Computed values

glassy InGaZnO4, O atom (bonded to 3 In; 2.94 Å from the defect) at an O vacancy (charge +2; the missing O was bonded to 2 In, 1 Ga and 1 Zn; nearest metals In at 2.3 Å, In at 2.3 Å, Zn at 2.5 Å, Ga at 2.9 Å and Ga at 3.2 Å) by DFT (r2SCAN) (remark: such values missed their lab check; a learned potential made the glass) -> electric quadrupole coupling constant C_Q of the O-17 nucleus 5.27 MHz, electric-field-gradient (EFG) asymmetry η 0.24